First-principles data

Compound & Space group & Case & Method & Result \\
\hline
Al$_{5}$PAsSb$_{3}$ & Imm2, orthorhombic & (0 1 0)-oriented surface, 8.4 Å film & HSE12 & EA 3.97 eV \\
SiO2 & P6322 & Br substituting for O (site 1 of 2), 1 in 24 & r2SCAN & energy of substitution 5.75 eV \\